Computed values

additional F atom in a-TiSi, single-cell value, strongest binding site, Ti neighbor distances 2.07/2.12/2.13/2.16 Å, w/o ZPE | RPBE on rescaled r²SCAN geometries (remark: not checked against measurements; a site's energy may be too low, if the glass itself settled; a most stable site has a host atom moved to another place, and a lower one may have been missed; a learned potential made the glass) | ΔE_sol per atom from F2(g) at the lowest-energy site -2.64 eV
a free-standing (100) film of 6 cation layers cut from monoclinic (P21/c) ZrO2, at -1.5% biaxial strain, bare | one-shot HSE06 on r²SCAN+rVV10 orbitals and geometries (remark: not checked against measurements; the k-mesh can miss a band edge) | E_vac − E_CBM(bulk) averaged over both faces 3.00 eV
β-Si3N4 in P63/m, C on Si's site next to C on Si's site, charge -2 | r2SCAN (remark: such values missed their lab check) | Si 2p initial-state CLS (binding-energy scale, perfect-crystal reference) of one atom at a distance of 3.0 Å from the defect centre -0.50 eV | mean initial-state Si 2p binding energy shift of 2 atoms at 3.2 Å from the defect centre, relative to the pristine crystal -0.58 eV | mean initial-state N 1s binding energy shift of 2 atoms at 3.4 Å from the defect centre, relative to the pristine crystal -3.25 eV | mean initial-state Si 2p binding energy shift of 2 atoms at 4.3 Å from the defect centre, relative to the pristine crystal -1.77 eV | mean initial-state Si 2p binding energy shift of 2 atoms at 4.4 Å from the defect centre, relative to the pristine crystal -1.84 eV | N 1s initial-state CLS (binding-energy scale, perfect-crystal reference) of one atom at a distance of 5.0 Å from the defect centre -1.04 eV
OH-covered m-HfO2(-111) with 2.3 nm⁻² on-top and 2.3 nm⁻² bridge-bonded OH, after one-for-one F-for-OH exchange of 1.5 OH nm⁻², reaction OH(surface) + 1/2 F2(g) → F(surface) + 1/2 O2(g) + 1/2 H2(g), in-plane supercell area: 1.31 nm2 | HSE06//r²SCAN+rVV10 (remark: not checked against measurements) | average reaction energy from zero to this coverage -0.87 eV
low-cristobalite SiO2(101) (single-silanol coverage: 4.9 nm⁻²), band of the rock of CH3 bonded to Si (2 modes per cell) at the reacting site after the step O-H* + SiMe2(NMe2)2 → O-SiMe(NMe2)2* + CH4, slab model with a cell area of 1.6 nm² | PBEsol (remark: such values missed their lab check in r2SCAN+rVV10; the product may have lower forms) | harmonic vibrational frequency (intensity-weighted average) 785 1/cm
amorphous 1:3:2 indium-gallium-zinc oxide, O atom (bonded to 1 In, 2 Ga and 1 Zn; to 2 Ga and 1 Zn without the defect; 2.84 Å from the defect) at an O vacancy holding two H (charge +2; as one H on metal and a hydroxyl; the missing O was bonded to 2 Ga and 1 Zn; nearest metals Ga at 1.9 Å, Ga at 2.0 Å, Zn at 2.9 Å, Ga at 3.3 Å and Ga at 3.3 Å) | r2SCAN (remark: not checked against measurements; a learned potential made the glass; without the cell's charged background, about 0.2 eV higher per unit of positive charge; with the core hole its sign may differ) | initial-state O 1s core-level binding energy shift relative to the O average in the defect-free film 0.45 eV | O 1s binding energy shift in the initial-state approximation, relative to the same atom without the defect 0.61 eV
SiHI surface species on a CoSi2(111) slab with silicon termination | r²SCAN+rVV10//rev-vdW-DF2 (remark: the same calculation in rev-vdW-DF2 missed its lab check) | formation energy (gas-phase references: SiH4, HI, H2) -1.94 eV
gas-phase CuS homolysis to Cu and S | PBE0-D3(BJ)//ωB97X-D3(BJ) (remark: not checked against measurements) | bond dissociation energy (BDE) at 0 K 2.88 eV
rock-salt MgO, Sn atom occupying a Mg lattice site, electrically neutral | r2SCAN | Sn–O distance to the 6 nearest O neighbors 2.30 Å | Sn–O bond-stretching force constant (6 nearest O neighbours) 3.4 eV/Å²
gaseous RhS2⁻, singlet, anion of: rhodium disulfide | ωB97X-D3(BJ) (remark: a ground state's spin is unsure; lacks the spin-orbit correction) | ZPVE 0.068 eV
gas-phase reaction Ga(NMe2)3 → Ga(NMe2)2 + NMe2 | CCSD(T)//PBE0-D3(BJ) (remark: not checked against measurements) | enthalpy of bond dissociation at 298 K 320.3 kJ mol⁻¹
Al substituting for Ru at the Σ7 (321)[-111] symmetric tilt grain boundary in CsCl-type RuAl, substituting on the most compressed Ru site, one antisite atom per 1.00 nm² | r2SCAN (remark: not checked against measurements) | solute segregation energy, referenced to a substitutional site in bulk RuAl (negative values favour segregation) -0.60 eV
amorphous In2O3, O atom (bonded to 4 In; 3.41 Å from the defect) at interstitial H (charge -1; as a hydroxyl; nearest metals In at 2.6 Å, In at 2.7 Å, In at 2.7 Å, In at 3.2 Å and In at 3.2 Å) | HSE06 on r²SCAN geometries (remark: such values missed their lab check; a learned potential made the glass; it may ionize in a larger cell; metals trap two of the electrons, and in HSE06 such forms are almost never as stable as charge +1; includes a lasting rearrangement of the glass; the sign means little, as η is near 1) | ¹⁷O quadrupole coupling C_Q (eQV_zz/h) 1.91 MHz
Re(0001) at a terrace loading of 1.0 F/nm², etch step *ReF2 + *F → ReF3(g) (the Re is an adatom, and takes F from the terrace), in-plane supercell area: 1.05 nm2 | RPBE//r²SCAN+rVV10 (remark: not checked against measurements; the open-shell product is less sure) | overall activation energy with desorption included, taken as the largest climb from any state to a later one 3.67 eV
nitrogen-containing SiO2 on the ±(0001) surfaces of 4H-SiC, Si atom (bonded to 2 O at 1.65 to 1.67 Å, 1 N at 1.77 Å and 1 Si at 2.32 Å; 1.5 Å from the defect's centre; 2.4 Å into the amorphous SiO2 from the interface at the Si face (0001) of 4H-SiC) at an O vacancy (charge 0; 3.0 Å into the amorphous SiO2 from the interface at the Si face (0001) of 4H-SiC) in a stack | PBEsol ΔSCF on HSE06 geometries (remark: atoms' shifts narrowly missed their lab check; one small model of the interface; the frozen core made Si's shifts 12% too large in test molecules; includes this model's interface dipole) | Si 2p BE shift (reference: mean peak position inside defect-free 4H-SiC) 1.15 eV | Si 2p core-level shift in the initial-state approximation, relative to the average for atoms inside the 4H-SiC in the absence of the defect 0.49 eV | Si 2p CLS, final-state part (ref. mean line inside defect-free 4H-SiC) 0.66 eV
first transition state in the aqueous cleavage of the B-O bond of [B(OH)3-OSiH3]⁻ (a cluster model of borosilicate glass) by HF with H3O⁺, 3 further explicit waters, etchant at 1 mol/L, its parts already together, dissociative path; at this point: B-O breaks | ωB97M-V/SMD//B3LYP-D4 | WBI of the B–O bond to the leaving group 0.34 | charge of the central B in Knizia's intrinsic atomic orbital scheme 0.91 e | IAO charge on the leaving O -0.83 e